Calculated properties

crystal & space group & case & functional & remark & result \\
\hline
NiPt$_2$Ag$_5$ & #65 & - & DFT-PBEsol & - & near-Fermi-level density of states (DOS, window half-width ≈ 0.4 eV) 0.834 states/eV per atom; spin polarization near the Fermi level -14.67 %; shear modulus (VRH average) 39.94 GPa; E$_{Hill}$ 110.7 GPa; frequency of the highest optical mode at Γ in the computed cell 205.1 cm⁻¹; max. atomic spin moment m$_s$ 0.214 μ_B \\
Pb5STe4 & C2/m & (010) surface, 4.5 Å film & BEEF-vdW & doubtful: it includes the strain energy of another functional's geometry & surface formation energy 0.22 J m⁻² \\
DyHg(110) surface & #221 & 5.2 Å film & LDA (VWN) & - & near-Fermi-level density of states (DOS, window half-width ≈ 0.2 eV) 9.233 states/eV per atom; spin polarization near the Fermi level -89.26 %; max. atomic spin moment m$_s$ 4.525 μ_B \\
Sm$_3$AlC & #221 & neutral aluminum vacancy (V$_\text{Al}$), 40-atom cell & DFT-PBEsol & - & near-Fermi-level density of states (DOS, window half-width ≈ 0.4 eV) 4.382 states/eV per atom; spin polarization near the Fermi level 79.00 %; max. atomic spin moment m$_s$ 5.333 μ_B \\
ordered Ga$_{0.75}$Al$_{0.25}$As$_{0.75}$Sb$_{0.25}$(11$\bar{2}$0) surface & #160 & 10.2 Å film & DFT-HSE06 & - & avg. NN distance r$_{NN}$ 2.466 angstrom; separation of the film's two opposite outermost atomic planes 9.254 angstrom; smallest interatomic separation 2.419 angstrom \\
ordered BeZnS$_{0.5}$Te$_{1.5}$ & #115 & - & DFT-r2SCAN & - & calculated maximum gap around the Fermi energy 1.802 eV; calculated energy gap between occupied and unoccupied states 1.802 eV \\
CdPtGe & #62 & - & OFR2 & doubtful: it includes the strain energy of another functional's geometry & formation energy per atom -0.32 eV atom⁻¹ \\
ordered Mg$_{0.5}$Zn$_{0.375}$Cd$_{0.125}$S & #1 & - & DFT-PBEsol & - & formation energy per atom -1.08 eV atom⁻¹ \\
SrAu$_2$ZnGa & #119 & - & PET-OMat-S (machine-learned potential) & - & lowest q = 0 optical phonon frequency ν$_{opt}$ (minus sign if imaginary) 47.33 cm⁻¹ \\
CsRbO(11$\bar{2}$0) surface & #160 & 8.2 Å film & DFT-PBEsol & - & calculated direct band gap 0.718 eV \\
pyrite-type PdN$_2$ & - & substitutional yttrium impurity at the palladium site (Y$_\text{Pd}$), 1 in 8 & SCAN & doubtful: it includes the strain energy of another functional's geometry & energy of substitution -3.62 eV \\
CuGaSiSe$_4$ & #82 & neutral silicon vacancy (V$_\text{Si}$), 35-atom cell, from the pure elements & SevenNet-0 (machine-learned potential) & - & defect formation energy 2.00 eV \\
UIrSi$_3$ & #107 & - & rVV10 & - & near-Fermi-level density of states (DOS, window half-width ≈ 0.4 eV) 1.015 states/eV per atom; spin polarization near the Fermi level 62.29 %; max. atomic spin moment m$_s$ 2.141 μ_B \\
BaPd2Sb2 & - & (100) film, about 7 Å thick, with Pt for the outermost Pd & DFT-PBEsol & - & E$_{vac}$ − E$_F$ 3.79 eV \\
ScPt$_6$In & #123 & - & DFT-r2SCAN & - & near-Fermi-level density of states (DOS, window half-width ≈ 0.4 eV) 0.585 states/eV per atom \\
Au$_6$InSb & #187 & - & DFT (LDA) & - & near-Fermi-level density of states (DOS, window half-width ≈ 0.4 eV) 0.333 states/eV per atom \\